amorphous InGaZnO4 of low density (5.53 g/cm³), O atom (bonded to 1 In, 2 Ga and 1 Zn; 3.07 Å from the defect) at interstitial H (charge +1; as a hydroxyl; nearest metals Zn at 2.4 Å, Ga at 2.6 Å, Ga at 2.6 Å, In at 3.1 Å and Zn at 3.2 Å) by LAK on r2SCAN geometries (remark: such values missed their lab check; a learned potential made the glass) → NQCC C_Q for ¹⁷O -2.79 MHz